First-principles data

According to rev-vdW-DF2, Hf2NbSe3Te3 (P3m1) (under biaxial strain of +2% in the (0001) plane) has a volume of 26.8 Å³/atom.